First-principles data

compound & case & functional & remark & result \\
\hline
Al at the coincidence interface of Ir(111) with Al-terminated α-Al2O3(0001) & one solute atom per 0.77 nm², matched at 3:1 surface cells, rotated by 30°, Al2O3 strained by -1.1% and -1.1% & RPBE & the same calculation in r2SCAN missed its lab check; an idealized interface, with no sites tried inside the Al2O3; the cell's two interfaces act on each other across the thin layer & Rice-Wang change in cleavage work per impurity atom (negative when embrittling), impurity left on the Ir side of the cleaved interface 0.60 eV \\
Mo substituting for Co at the coincidence interface of Si-terminated CoSi2(111) with Ta-terminated WC-type TaN(0001) & one solute atom per 0.86 nm², matched at 7:12 surface cells, rotated by 10.9°, TaN strained by -2.2% and -2.2% & RPBE & the same calculation in r2SCAN missed its lab check; an idealized interface, with no sites tried inside the TaN; the conductor would break within itself first & Rice-Wang change in work of separation per solute atom, solute on the CoSi₂ fracture surface (negative if embrittling) 0.97 eV \\
N atom in an interstitial site at the Σ11 (113) symmetric tilt grain boundary with tilt axis [1-10] in fluorite NiSi₂ & one solute atom per 0.72 nm² & RPBE & not checked against measurements; may depend strongly on the coverage; the cut leaves faces that lie above the crystal's plain ones & Rice-Wang embrittlement energy per solute atom, signed negative for embrittlers and positive for cohesion enhancers, solute not redistributed after cleavage -0.48 eV \\
F interstitial at the coincidence-site interface between Si-terminated NiSi₂(111) and Ta-terminated WC-type TaN(0001) & one solute atom per 0.88 nm², matched at 7:12 surface cells, rotated by 10.9°, TaN strained by -1% and -1% & GGA-PBEsol & the same calculation in r2SCAN missed its lab check; an idealized interface, with no sites tried inside the TaN; the conductor would break within itself first & Rice-Wang change in work of separation per solute atom, solute on the TaN fracture surface (negative if embrittling) -2.74 eV \\
Ta_Ti substitutional defect at the (131) twin boundary in C54-type TiSi₂ & one solute atom per 0.73 nm², with a the shortest axis and c the longest & RPBE & not checked against measurements & change in ideal work of separation per segregant atom, Rice-Wang thermodynamic model, segregant at its most favourable site on either fracture surface (negative if embrittling) -0.03 eV \\
B on the Si site at the Pnma NiSi(010)/Ta-terminated WC-type TaN(0001) coincidence interface & one solute atom per 1.42 nm², matched at 5:19 surface cells, rotated by 7.4°, TaN strained by 3.5% and -3% & r²SCAN & this method missed its lab check; an idealized interface, with no sites tried inside the TaN; the host has moments that may be an artifact; the conductor would break within itself first & Rice-Wang change in work of separation per solute atom, solute on the TaN fracture surface (negative if embrittling) -0.16 eV; solute-induced change in the work of separation per unit area, with the solute left on the TaN fracture surface -0.02 J m-2 \\
B_i at the t-MoSi₂(110)/Ti(0001) commensurate interface & one solute atom per 0.71 nm², matched at 4:9 surface cells, rotated by 0.1°, Ti strained by 2.8% and 2.5% & r²SCAN & this method missed its lab check; an idealized interface, with no sites tried inside the Ti; a lower, rearranged form isn't counted; the conductor would break within itself first & Rice-Wang change in cleavage work per impurity atom (negative when embrittling), impurity left on the Ti side of the cleaved interface -0.36 eV; segregation-induced change in ideal work of fracture per unit area, solute ending up on the Ti fracture surface -0.08 J m-2 \\
Ta substituting for Ir at the Σ5 (310)[001] symmetric tilt grain boundary in IrAl with the CsCl structure & one solute atom per 0.85 nm² & r²SCAN & not checked against measurements & Rice-Wang embrittlement energy per solute atom, signed negative for embrittlers and positive for cohesion enhancers, solute not redistributed after cleavage 1.14 eV; ΔW_sep (solute at its as-cleaved surface site) 0.21 J m-2; as-cleaved fracture-surface segregation energy relative to substitutional solute in bulk IrAl (negative = attractive) -0.91 eV \\
Ru at the coincidence interface of Mo(110) with N-terminated WC-type TaN(0001) & one solute atom per 1.05 nm², matched at 15:14 surface cells, rotated by 0.4°, TaN strained by 1.4% and -0.7% & RPBE & the same calculation in r2SCAN missed its lab check; an idealized interface, with no sites tried inside the TaN; the fracture surfaces are metastable & Rice-Wang change in cleavage work per impurity atom (negative when embrittling), impurity left on the Mo side of the cleaved interface -0.37 eV \\
Mo Σ5 (001) twist GB (bcc) with In & one solute atom per 0.99 nm² & RPBE & only its sign in r2SCAN was checked against measurements & change in ideal work of separation per segregant atom, Rice-Wang thermodynamic model, segregant at its most favourable site on either fracture surface (negative if embrittling) -1.96 eV \\
IrAl(110)/O-terminated α-quartz SiO₂(0001) coincidence interface with Si substituted on Ir sites & one solute atom per 1.27 nm², matched at 10:6 surface cells, rotated by 0°, SiO2 strained by 1.4% and -0.6% & GGA-PBEsol & the same calculation in r2SCAN missed its lab check; an idealized interface, with no sites tried inside the SiO2; the partner has distorted; a lower, rearranged form isn't counted; the conductor would break within itself first; the fracture surfaces are metastable; the bare oxygen-rich face may have a lower form & Rice-Wang change in work of separation per solute atom, solute on the IrAl fracture surface (negative if embrittling) 1.11 eV \\
As at the coincidence interface of Cu(111) with Ru(0001) & one solute atom per 0.72 nm², matched at 13:12 surface cells, rotated by 16.1°, Ru strained by -2.7% and -2.7% & r²SCAN & this method missed its lab check; an idealized interface, with no sites tried inside the Ru; the conductor would break within itself first & Rice-Wang change in cleavage work per impurity atom (negative when embrittling), impurity left on the Cu side of the cleaved interface -0.88 eV; segregation-induced change in ideal work of fracture per unit area, solute ending up on the Cu fracture surface -0.20 J m-2 \\
Al occupying Si sites at the coincidence-lattice interface of tetragonal WSi₂(110) against N-terminated TiN(111) & one solute atom per 0.71 nm², matched at 4:9 surface cells, rotated by 0.2°, TiN strained by 1.2% and 0.4% & RPBE & the same calculation in r2SCAN missed its lab check; an idealized interface, with no sites tried inside the TiN; the fracture surfaces are metastable & Rice-Wang change in work of separation per solute atom, solute on the WSi₂ fracture surface (negative if embrittling) 0.37 eV \\
Ru at the Rh/TaN coincidence phase boundary, (111) plane of Rh against the Ta-terminated (0001) plane of WC-type TaN & one solute atom per 1.00 nm², matched at 16:13 surface cells, rotated by 13.9°, TaN strained by 1.5% and 1.5% & RPBE & the same calculation in r2SCAN missed its lab check; an idealized interface, with no sites tried inside the TaN; the conductor would break within itself first & Rice-Wang change in work of separation per solute atom, solute on the TaN fracture surface (negative if embrittling) -0.70 eV \\
Ti at the Cu(111)/bilayer graphene coincidence interface & one solute atom per 0.66 nm², matched at 12:13 surface cells, rotated by 16.1°, graphene strained by -1.5% and -1.5% & RPBE+D4 & the same calculation in r2SCAN missed its lab check; an idealized interface, with no sites tried inside the graphene; its dispersion energy is unsure; its electronic state is unsure & Rice-Wang change in cleavage work per impurity atom (negative when embrittling), impurity left on the Cu side of the cleaved interface 0.10 eV \\
Al-site Mn at the commensurate RuAl(110)/3C-SiC(111) heterointerface, Si-terminated on the SiC side & one solute atom per 1.64 nm², matched at 13:20 surface cells, rotated by 16.1°, SiC strained by 0.8% and -1.3% & GGA-PBEsol & the same calculation in r2SCAN missed its lab check; an idealized interface, with no sites tried inside the SiC & Rice-Wang change in work of separation per solute atom, solute on the RuAl fracture surface (negative if embrittling) -0.06 eV \\